Simulation summary

silicon-I, nickel–boron defect pair (Niᵢ–B_Si), charge 0, spin 1/2, about Cs symmetry, nucleus: Ni with 1 B at 2.10 Å and 7 Si at 2.44 to 2.77 Å, part of the defect and with the most spin; DD-PBE0 on HSE06 geometries (remark: not checked against measurements; another electronic state than HSE06's); nuclear quadrupole coupling constant e²qQ/h of ⁶¹Ni 7.11 MHz
clean Ru(0001) surface, C atom (bonded to 2 H, C and P) of intact adsorbed BuPO3H2, coverage = 0.63/nm2; r2SCAN on r2SCAN+rVV10 geometries; initial-state Bader charge of C (no core hole) -0.66 e; Bader charge of C with the core hole (hole charge included) -1.42 e; extra electrons in the adsorbate's Bader volumes with the core hole relative to the ground state (overestimate of charge transfer) 0.37